Ni on Ga's site in zinc-blende GaAs in F-43m (neutral, 3 unpaired electrons) was studied in r²SCAN, where its distance from Ni to As (the 4 nearest As) equals 2.35 Å and its stretching force constant between Ni and As (the 4 nearest As) equals 5.3 eV/Å².